Simulation summary

At the r²SCAN+rVV10 level, the LaB6(111) (calcium hexaboride structure)/Zn(0001) interface shows a W_sep of 1.10 J m-2, an adhesion energy W_ad (capped at twice the metal's surface energy) of 1.10 J m-2 and an interfacial separation of 2.32 Å. At the r²SCAN+rVV10 level, I4/mmm MoSi2(110) on Fddd TiGe2(010) shows a W_sep of 2.39 J m-2, a minimum atom–atom distance between film and substrate of 2.41 Å and a ΔΦ (MoSi2 relative to TiGe2) of -0.51 eV. At the r²SCAN+rVV10 level, Al3Sc(111) on SnO2(101) (rutile structure) (remark: this method failed its lab check) shows a W_sep of 2.57 J m-2, an adhesion energy W_ad (capped at twice the metal's surface energy) of 2.57 J m-2 and a wetting angle of 44 °. At the r²SCAN+rVV10 level, the cubic LaSe(100)/rhombohedral BaSiF6(10-10) interface (remark: this method failed a lab check: work of separation) shows a W_sep of 0.32 J m-2.